r2SCAN molecular dynamics gives the recoil ejection of Cl from the surface of H-capped Si(111) (one H per first-layer Si) functionalized with 0.9 Cl per nm² by displacement of H (4.894 eV Cl recoil perpendicular to and away from the surface, outermost site, 1 Cl–Si surface bond, cell area 1.15 nm², 0 K, one run) a kinetic energy of the Cl along the normal (at 10.29 fs) of 3.95 eV, a kinetic energy of the Cl along the normal (at 22.83 fs) of 2.65 eV, a kinetic energy of the Cl along the normal (at 38.23 fs) of 1.63 eV, a kinetic energy of the Cl along the normal (at 55.83 fs) of 1.02 eV and a kinetic energy of the Cl along the normal (at 80.03 fs) of 0.73 eV.